r²SCAN gives a neutral Mn monovacancy (V_Mn) (next to 6 Co and 2 Ni) in Mn₆Co₅Ni (space group Immm, No. 71) (24-atom host supercell) a mean radial displacement of the defect's first coordination shell (positive outward) of -0.118 Å and a greatest distance moved by any host atom of 0.171 Å.
r²SCAN predicts that a neutral Si antisite on the Sn site (Si_Sn) (site 1 of 3) in ordered Sn₀.₃₇₅Si₀.₆₂₅ (space group Pmm2, No. 25) (32-atom host supercell) has a mean radial displacement of the defect's first coordination shell (positive outward) of -0.167 Å and a greatest distance moved by any host atom of 0.170 Å.
r²SCAN predicts that a neutral In vacancy in V6MnIn (space group Pm-3) (32-atom cell) has a mean radial displacement of the defect's first coordination shell (positive outward) of -0.085 Å and a greatest distance moved by any host atom of 0.086 Å.
r²SCAN predicts that a neutral Ag monovacancy (V_Ag) (next to 8 Ag, 3 Mg and 1 Y) in MgYAg₆ (space group C2/m, No. 12) (32-atom host supercell) has a mean radial displacement of the defect's first coordination shell (positive outward) of -0.020 Å and a greatest distance moved by any host atom of 0.232 Å.
r²SCAN predicts that a neutral Nb vacancy (site 2 of 3) in Nb10Si7 (space group P-31m) (34-atom cell) has a mean radial displacement of the defect's first coordination shell (positive outward) of -0.099 Å and a greatest distance moved by any host atom of 0.129 Å.
r2SCAN+D3(BJ) gives a neutral I vacancy in Y2CI2 (space group P-3m1) (45-atom cell) a mean radial displacement of the defect's first coordination shell (positive outward) of 0.103 Å and a greatest distance moved by any host atom of 0.104 Å.
r²SCAN predicts that a neutral Ga antisite on the Mo site (Ga_Mo) in MoGaO₄ (space group I4₁md, No. 109) (36-atom host supercell) has a mean radial displacement of the defect's first coordination shell (positive outward) of 0.025 Å and a greatest distance moved by any host atom of 0.182 Å.
r²SCAN gives a neutral Sc antisite on the Sr site (Sc_Sr) in BaSr₂Sc₂O₆ (space group I4/mmm, No. 139) (33-atom host supercell) (remark: doubtful: the result may have an error that comes from the set-up or the analysis) a mean radial displacement of the defect's first coordination shell (positive outward) of -0.086 Å.
r²SCAN gives a neutral Al antisite on the Ru site (Al_Ru) (next to 6 Al, 6 Ru and 2 Ta) in TaRu₅Al₄ (space group P1̄, No. 2) (30-atom host supercell) a mean radial displacement of the defect's first coordination shell (positive outward) of 0.020 Å and a greatest distance moved by any host atom of 0.132 Å.
rVV10 predicts that a neutral In monovacancy (V_In) in InSb₃S₆ (space group Cmc2₁, No. 36) (40-atom host supercell) has a mean radial displacement of the defect's first coordination shell (positive outward) of -0.138 Å and a greatest distance moved by any host atom of 0.887 Å.
r²SCAN predicts that a neutral Li monovacancy (V_Li) in Li₄Ca₃Si₂N₆ (space group C2/m, No. 12) (30-atom host supercell) has a mean radial displacement of the defect's first coordination shell (positive outward) of -0.016 Å and a greatest distance moved by any host atom of 0.484 Å.
r²SCAN gives a neutral In monovacancy (V_In) (site 2 of 5) in In₅Ga₂P₃As₄ (space group Cm, No. 8) (42-atom host supercell) a mean radial displacement of the defect's first coordination shell (positive outward) of -0.324 Å and a greatest distance moved by any host atom of 0.381 Å.
r²SCAN predicts that a neutral Cs monovacancy (V_Cs) in cubic perovskite cesium cadmium trichloride (40-atom host supercell) has a mean radial displacement of the defect's first coordination shell (positive outward) of 0.082 Å and a greatest distance moved by any host atom of 0.082 Å.
r²SCAN gives a neutral Fe monovacancy (V_Fe) (site 3 of 6) in MnFe₁₄Ge (space group Cmmm, No. 65) (32-atom host supercell) a mean radial displacement of the defect's first coordination shell (positive outward) of -0.114 Å and a greatest distance moved by any host atom of 0.159 Å.
r2SCAN+rVV10 gives a neutral Pt monovacancy (V_Pt) (site 4 of 4) in ordered PtS₀.₂₅SeTe₀.₇₅ (space group Pm, No. 6) (24-atom host supercell) a mean radial displacement of the defect's first coordination shell (positive outward) of -0.033 Å and a greatest distance moved by any host atom of 0.466 Å.
r²SCAN gives a neutral Al antisite on the In site (Al_In) (site 4 of 5) in In₅AlAs₆ (space group Pm, No. 6) (24-atom host supercell) a mean radial displacement of the defect's first coordination shell (positive outward) of -0.127 Å and a greatest distance moved by any host atom of 0.142 Å.